First-principles data

- Al5InAs3P3 (#156): SevenNet-l3i5 (machine-learned potential) G_VRH 31.77 GPa, Young's modulus E in the Hill approximation 82.40 GPa, C11 118.5 GPa, C12 46.66 GPa, C13 38.09 GPa, C33 126.0 GPa